Calculated properties

Formula	Space group	Case	Method	Remark	Result
diamond cubic Si	Fd-3m	Te on Si's site next to interstitial F, charge +1, C3v symmetry	DFT (r2SCAN)	-	bond length F-Si (at the defect, 64-site cell, one k-point) 1.704 Å; net spin moment 0 μB
4H-silicon carbide	-	P(C)-F(C) associate, 4H polytype, 0 charge state, C1 symmetry	RPBE at r2SCAN's lattice	the structure may be metastable in r2SCAN	bond length F-Si (at the defect) 1.628 Å